First-principles data

HSE06 gives Pt₂Ta [Cmcm, #63] (under +1.5% shear between [001] and [100]) a density of states within about 0.2 eV of the Fermi level of 0.279 states/eV per atom, an energy relative to the unstrained cell of 1.298 meV/atom and a shear stress of 1.685 GPa.